First-principles data

| Compound | Space group | Theory | Average of the 2 shortest interatomic distances from the Cs site [Å] |
|---|---|---|---|
| Cd2Cs2SSe2 | C2/m | r2SCAN | 3.404 |